| Compound | System | Method | Remark | Result |
|---|---|---|---|---|
| Cl2 adsorbed on bare Si0.5Ge0.5(100), with buckled dimers (p(2×2)) | coverage 0.82 per nm², reacted: split into 2 × Cl (on Si), 1 Cl-Cl bond opened | r2SCAN+rVV10 | one random arrangement of the alloy | net Bader charge on the adsorbate's original atoms -1.56 e; vacuum level shift on adsorption 0.33 eV |
| Sn(NMe2)4 adsorbed on bare TiN(111), ending in Ti | coverage 1.08 per nm², reacted: split into SnC6H16N3 (on Ti), C2H6N (on Ti) and 2 × H (on Ti), 1 Sn-N and 2 C-H bonds opened | r2SCAN+rVV10 | the slab's magnetism is unchecked; the slab's magnetism is probably much exaggerated | net Bader charge on the adsorbate's original atoms -4.52 e; work function change on adsorption -1.49 eV |